## Si [Fd-3m], Mg interstitial at the perfect screw (0°) dislocation, Burgers vector 1/2⟨110⟩, line along ⟨110⟩, core structure: glide set, reconstructed with a double period, one defect per 15.4 Å of line
HSE06 on r²SCAN geometries results
remark: not checked against measurements; an electronic state is unsure
most stable charge state (at the core, Fermi level at mid-gap): 1 e
most stable charge state (in the bulk, Fermi level at mid-gap): 2 e
transition level above the bulk valence band (+2/+1, at the core): 0.51 eV
transition level above the bulk valence band (+1/0, at the core): 0.74 eV
transition level above the bulk valence band (+2/+1, in the bulk): 0.92 eV

## amorphous In-Zn-O with In:Zn = 2:1, mean spectrum of 8 random O atoms, defect-free, melt-quenched sample 8, broadened by 1 eV, energy scale aligned to the experimental peak of ZnO
LAK with a full core hole on r²SCAN geometries results
remark: such values missed their lab check; a learned potential made the glass
onset of the O K-edge absorption (where the cross-section reaches 0.25 Mb): 531.54 eV
centroid of the O K-edge absorption (over 528 to 548 eV): 538.31 eV
peak energy of the O K-edge absorption (1st of 2 peaks): 533.5 eV
peak energy of the O K-edge absorption (2nd of 2 peaks): 536.7 eV